Computed values

[MACE-MPA-0 (machine-learned potential)] cubic Ga4Sb3P (No. 215): E_form = -0.20 eV per atom
[DFT-PBE] monoclinic ZnSn5O6 (No. 8): E_form = -1.25 eV per atom
[DFT-r2SCAN] BaAg2Se2 (P-3m1): E_form = -1.02 eV per atom
[DFT-PBE] hexagonal Nd3NiAlS7 (No. 173): E_form = -1.86 eV per atom
[PET-OMat-S (machine-learned potential)] monoclinic CsFeTe2 (No. 15): E_form = -0.45 eV per atom
[WC] SiGa (I-4m2): E_form = 0.22 eV per atom
[DFT-PBE] rhombohedral AgScO2 (No. 160): E_form = -2.18 eV per atom
[r2SCAN+rVV10] rock-salt GeC (No. 225): E_form = 1.20 eV per atom
[PET-OMat-S (machine-learned potential)] tetragonal CaMnPb2 (No. 139) (remark: not the ground state): E_form = -0.04 eV per atom
[DFT-r2SCAN] orthorhombic Zr2CSi (No. 26): E_form = -0.52 eV per atom
[MACE-MPA-0 (machine-learned potential)] hexagonal AuPd (No. 194): E_form = 0.29 eV per atom
[PET-OMat-S (machine-learned potential)] monoclinic Fe5Ni3 (No. 5): E_form = 0.00 eV per atom
[PET-OMat-S (machine-learned potential)] hexagonal SnVS2Te2 (No. 187) (remark: doubtful: it includes the strain energy of another functional's geometry): E_form = -0.18 eV per atom
[PET-OMat-S (machine-learned potential)] cubic MoNi2Al (No. 225): E_form = -0.19 eV per atom
[DFT-r2SCAN] monoclinic Pb8SSe5Te2 (No. 6) (remark: doubtful: it includes the strain energy of another functional's geometry): E_form = -0.60 eV per atom
[AM05] hexagonal AlN (No. 194), NiAs-type before relaxation: E_form = -1.25 eV per atom [experiment: AlN (P63mc): formation enthalpy = -76.1 kcal/mol (298 K, dissociation pressure)]
[AM05] monoclinic RhCoCuNi (No. 8) (remark: doubtful: it includes the strain energy of another functional's geometry): E_form = 0.15 eV per atom
[DFT-PBEsol] rhombohedral Ga5BiAl2O12 (No. 146): E_form = -2.09 eV per atom
[DFT-PBEsol] hexagonal Cr3Pt (No. 194): E_form = -0.01 eV per atom
[DFT-PBE] Si5C3 (P-43m): E_form = 0.17 eV per atom
[MACE-MPA-0 (machine-learned potential)] trigonal VReS3Te (No. 156) (remark: doubtful: it includes the strain energy of another functional's geometry): E_form = -0.39 eV per atom
[DFT-PBEsol] monoclinic GaAlTe3 (No. 12): E_form = -0.27 eV per atom
[DFT-PBEsol] TaW2MoS8 (Pmm2) (remark: doubtful: it includes the strain energy of another functional's geometry): E_form = -1.03 eV per atom
[MS2] trigonal Co2PdSi6 (No. 164) (remark: doubtful: it includes the strain energy of another functional's geometry): E_form = -0.23 eV per atom
[DFT-PBEsol] tetragonal Ba2BiNbO6 (No. 123): E_form = -2.46 eV per atom
[DFT (LDA)] Ge2SSe (Pmn21) (remark: doubtful: it includes the strain energy of another functional's geometry): E_form = -0.23 eV per atom
[DFT (LDA)] rock-salt ZrN: E_form = -2.19 eV per atom [experiment: formation enthalpy = -87 kcal/mol (298 K)]
[DFT (LDA)] orthorhombic SnO (No. 36) (remark: doubtful: it includes the strain energy of another functional's geometry): E_form = -1.38 eV per atom [experiment: SnO (P4/nmm): formation enthalpy = -68.4 kcal/mol (single crystal, 298 K)]
[DFT (LDA)] RuPdNi2Ge4 (Pm) (remark: doubtful: it includes the strain energy of another functional's geometry): E_form = -0.37 eV per atom
[DFT-PBEsol] rhombohedral In5PAs4 (No. 160): E_form = -0.19 eV per atom
[PET-OMat-S (machine-learned potential)] orthorhombic Co3GeSi2 (No. 65): E_form = -0.26 eV per atom
[vdW-DF-C09] trigonal Hg2SeTe (No. 156): E_form = -0.13 eV per atom